| crystal | case | functional | formation energy with Fermi level in mid gap [eV] |
|---|---|---|---|
| AlSb | Be-for-Al substitution, under the most favorable growth conditions for the defect | r²SCAN+rVV10 with HSE06 band edges | -0.02 |